{"compound": "pristine Cu(111)", "system": "surface Cu atom (bonded to 9 Cu, and to Cl of the adsorbate; level with the adsorbate-free surface's top heavy atom; one of 4 alike) beside intact adsorbed WCl5, surface coverage 1.14 nm⁻²", "method": "r²SCAN on r²SCAN+rVV10 geometries", "remark": "may be in another magnetic state", "Bader charge on Cu in the ground state [e]": 0.11, "Bader charge of Cu with the core hole (hole charge included) [e]": 0.61}